According to r2SCAN, Mo3GaC2 in P63/mmc has a magnetic moment of 0.0 μB/atom.
At the r2SCAN level, Y2GaP in Cmcm shows an enthalpy of formation of -1.3 eV atom⁻¹.
At the r2SCAN level, TiNi5Ge in I4mm shows an enthalpy of formation of -0.4 eV atom⁻¹.
At the r2SCAN level, molybdenum monoxide in P21/m shows a density of 7.63 g/cm³, an E_hull (compound itself excluded from the hull) of 101 meV/atom, an E_coh of 5.72 eV atom⁻¹ and a DOS at the Fermi level of 0.22 per eV per atom.
According to r²SCAN+U, Ba2FeCrO5 in P-6m2 has a density of 5.37 g/cm³ and an E_hull (compound itself excluded from the hull) of -7 meV/atom.
According to r2SCAN, MoCuSi2 in Cm has an enthalpy of formation of -0.3 eV atom⁻¹.
At the r²SCAN+U level, Li12FeCr3Ti4O20 in Pm shows an incompressibility of 124 GPa.
At the r²SCAN+U+rVV10 level, Ni3SnO5 in P-1 shows an atomic volume of 10 Å³ per atom.
At the PBEsol level, Ba3NiPd5 in Imm2 shows a density of 9.25 g/cm³ and a DOS at the Fermi level of 0.19 per eV per atom.
According to r2SCAN, Li5Nb6O18 in P1 has an enthalpy of formation of -2.7 eV atom⁻¹.
According to r²SCAN+U, Ni5GeO4(BO3)2 in Pnma has a largest altermagnetic band splitting of 0.06 eV, an average AM spin splitting of 0.006 eV and an altermagnetic (AM) stabilisation energy ΔE = min(E_non-AM) − min(EAM) of 2.1 meV per magnetic atom.
At the r²SCAN+rVV10 level, GeMo2O7 in P21 (remark: the magnetic order is undecided) shows a magnetic moment of 0.0 μB/atom.